First-principles data

Y$_{2}$B$_{4}$C(401) surface (space group Pbam, no. 55)
functional: r²SCAN
electron work function: 2.9 eV

CuMn$_{2}$Te$_{4}$(311) surface (space group Fd$\bar{3}$m, no. 227)
functional: r²SCAN
E$_{surf}$: 0.4 J/m^2

Y$_{2}$Sc$_{2}$Ga$_{2}$O (space group I4/mmm, no. 139), temperature: 300, mass of: Y, mass: 45.0
functional: Boltzmann equation in r2SCAN, with Y's mass set to 45
remark: without scattering by electrons; metallic, and in good metals electrons carry most of the heat; the lattice part leaves out scattering by electrons, so may be too high
κ$_{l}$,avg (300 K, BTE, r2SCAN, mass of one element modified): 10.15 W/mK
largest eigenvalue of κ$_{lat}$ (r2SCAN, phonon BTE, T = 300 K, one element's mass altered): 12.84 W/mK
smallest principal component of the lattice thermal conductivity tensor at 300 K from the Boltzmann transport equation with r²SCAN and a modified mass for one element: 4.76 W/mK
κ$_{L}$,max/κ$_{L}$,min at 300 K (r²SCAN, BTE, mass of one element modified): 2.70
r2SCAN BTE isotope-pure κ$_{ph}$ at T = 300 K, averaged over directions, with one element assigned a different mass: 10.38 W/mK
κ$_{L}$ along a at 300 K (BTE, r2SCAN, one element's mass modified): 12.84 W/mK

TlGdMo2O8 (space group Pbcn)
functional: r2SCAN+U
computed band gap E$_{g}$: 3.6 eV